DFT results

Formula & Case & Method & Remark & Vertical charge transition level above the VBM, charge +1 to 0 [eV] & Energy separation from the vertical +1 → 0 level up to the conduction band edge [eV] & Vertical charge transition level above the VBM, charge 0 to +1 [eV] & Energy separation from the vertical 0 → +1 level up to the conduction band edge [eV] & Vertical charge transition level above the VBM, charge 0 to -1 [eV] & Energy separation from the vertical 0 → -1 level up to the conduction band edge [eV] \\
\hline
glassy Al$_{25}$Hf$_{12.5}$O$_{62.5}$ (at.%) & vanadium incorporated on the hafnium site, arithmetic mean over sites & DFT-HSE06 & this method missed its lab check; a learned potential made the glass & 3.36 & 2.37 & 0.49 & 5.24 & 4.29 & 1.44 \\